According to r2SCAN (VASP), interstitial lithium at a coherent (111) twin boundary in boron phosphide (#216) (twinned by rotation, not reflection, net charge +1) has a d$_{min}$(Li–B) at the minimum-energy site in the fault of 2.080 angstrom and a d$_{min}$(Li–B) far from the fault of 2.016 angstrom.